Calculated properties

amorphous HfO2 with 6.7 OH per nm², HfCl4 adsorbed on a full inhibitor layer of phenylphosphonic acid (bound by PhPO3H2 + OH* → PC6H5O3* + H* + H2O; 3.3 per nm²), 1.19 nm² cell by r2SCAN+rVV10 (remark: not checked against measurements; includes a rearrangement of the surface; it binds more strongly between the inhibitors; one patch of a glass that a learned potential made) => adsorption energy for molecular (undissociated) adsorption, negative if favorable -1.08 eV